{"compound": "hexagonal La2O3", "space_group": "P-3m1", "system": "Al on La's site next to a vacancy of O, charge 0, on the O site with 4 La at 2.37 to 2.45 Å", "method": "DFT (r2SCAN)", "q_Bader(La) for one atom 3.8 Å from the defect center [e]": 2.09, "⟨q_Bader⟩ over 2 La atoms at 3.9 Å from the defect centre [e]": 2.08, "q_Bader(O) for one atom 4.4 Å from the defect center [e]": -1.41, "⟨q_Bader⟩ over 2 La atoms at 5.6 Å from the defect centre [e]": 2.08}
{"compound": "initially bare cubic TaN(100), then modified (N replaced by 3 F: 1.3 per nm²)", "system": "recoil ejection of F from the surface, 0.77 nm² slab at 0 K, outermost F with 1 bond to substrate Ta, launched at 6.3 eV along the outward normal, single run", "method": "r²SCAN molecular dynamics", "remark": "the fragment may still share charge with the slab where its flight was stopped", "force pulling the F atom back toward the surface at 7.01 fs [eV/Å]": 3.35, "force pulling the F atom back toward the surface at 15.27 fs [eV/Å]": 2.47, "force pulling the F atom back toward the surface at 23.46 fs [eV/Å]": 1.65, "force pulling the F atom back toward the surface at 34.96 fs [eV/Å]": 0.79, "force pulling the F atom back toward the surface at 47.8 fs [eV/Å]": 0.45}
{"compound": "SiO2(101) (α-cristobalite, 4.9 single silanols/nm²)", "system": "reaction Sn-O-H* + ZnEt2 → Sn-O-ZnEt* + C2H6 (next cycle's ligand exchange; following O-H* + SnCl4 → O-SnCl3* + HCl and then O-SnCl3* + H2O → O-SnCl2(OH)* + HCl and then O-SnCl2(OH)* + H2O → O-SnCl(OH)2* + HCl and then O-SnCl(OH)2* + H2O → O-Sn(OH)3* + HCl; the grafted Sn is bonded to one O and one OH of the surface), lateral cell size 1.63 nm²", "method": "r²SCAN+rVV10", "remark": "the starting surface has a lower form", "length of the newly formed Zn–O bond in the product [angstrom]": 1.87}
{"compound": "Si dangling bond (backed by two Si and one O) with added O near the interface of HfO2/SiO2 on Si(001)", "system": "d = 0.6 Å into Si, interface 1: upper Si(001)/SiO2", "method": "DFT (r2SCAN)", "remark": "one site in one model; shallow levels aren't counted; a lower structure may be missing; the passivant also bonds to other atoms; the defect moves or rebonds away from this site", "equilibrium trap charge state with E_F at E_v of Si [e]": 1, "stable charge state at the Si CBM [e]": -1}